{"formula": "rhombohedral Ga₂Au₄CuSr", "sg": "R3̄m", "xc": "r2SCAN", "elastic constant (C11) [GPa]": 137, "elastic constant (C12) [GPa]": 79.1, "elastic constant (C13) [GPa]": 54.6, "elastic constant (C33) [GPa]": 93.9, "elastic constant (C44) [GPa]": 14.9, "elastic constant (C14) [GPa]": -7.9}
{"formula": "tetragonal MgY₂", "sg": "P4/mmm", "xc": "r2SCAN", "elastic constant (C11) [GPa]": 61.4, "elastic constant (C12) [GPa]": 24.9, "elastic constant (C13) [GPa]": 38.5, "elastic constant (C33) [GPa]": 49.8, "elastic constant (C44) [GPa]": 41.1, "elastic constant (C66) [GPa]": 36.1}
{"formula": "monoclinic Mn₂K₂O₃", "sg": "P2₁/c", "xc": "r2SCAN+U", "elastic constant (C11) [GPa]": 106, "elastic constant (C12) [GPa]": 49.1, "elastic constant (C13) [GPa]": 37.3, "elastic constant (C22) [GPa]": 114, "elastic constant (C23) [GPa]": 61.9, "elastic constant (C33) [GPa]": 105}
{"formula": "monoclinic AuAgSe₄", "sg": "P2₁/m", "xc": "r2SCAN+rVV10", "elastic constant (C46) [GPa]": 5.7}
{"formula": "monoclinic PbLiKS₂", "sg": "C2/m", "xc": "r2SCAN+rVV10", "remark": "elastically unstable", "elastic constant (C44) [GPa]": -0.5, "elastic constant (C55) [GPa]": 8.9, "elastic constant (C66) [GPa]": 0.0, "elastic constant (C15) [GPa]": -0.8, "elastic constant (C25) [GPa]": -7.1, "elastic constant (C35) [GPa]": -9.8}
{"formula": "triclinic Ca₂BaGe₃O₉", "sg": "P1̄", "xc": "r2SCAN", "elastic constant (C44) [GPa]": 28.5, "elastic constant (C55) [GPa]": 33.5, "elastic constant (C66) [GPa]": 39.4, "elastic constant (C14) [GPa]": 2.8, "elastic constant (C15) [GPa]": 0.7, "elastic constant (C16) [GPa]": -0.4}
{"formula": "rhombohedral TiNiBi₂O₆", "sg": "R3", "xc": "r2SCAN+U", "elastic constant (C15) [GPa]": -2.7}
{"formula": "trigonal GdCu₃O₆H₆Cl₃", "sg": "P3̄m1", "xc": "r2SCAN", "elastic constant (C11) [GPa]": 124, "elastic constant (C12) [GPa]": 50.5, "elastic constant (C13) [GPa]": 32.6, "elastic constant (C33) [GPa]": 108, "elastic constant (C44) [GPa]": 17.5, "elastic constant (C14) [GPa]": 2.9}
{"formula": "monoclinic InScF₄", "sg": "C2/c", "xc": "r2SCAN", "elastic constant (C46) [GPa]": -2.1}
{"formula": "monoclinic SnCs₄O₄", "sg": "P2₁/c", "xc": "r2SCAN+rVV10", "elastic constant (C46) [GPa]": 0.0}
{"formula": "monoclinic V₅CaO₇", "sg": "P2₁/c", "xc": "r2SCAN+U", "elastic constant (C46) [GPa]": 3.2}
{"formula": "monoclinic Pd₆Sr₂As", "sg": "C2/m", "xc": "r2SCAN", "elastic constant (C44) [GPa]": 21.5, "elastic constant (C55) [GPa]": 37.4, "elastic constant (C66) [GPa]": 33.4, "elastic constant (C15) [GPa]": 4.1, "elastic constant (C25) [GPa]": -2.8, "elastic constant (C35) [GPa]": 6.1}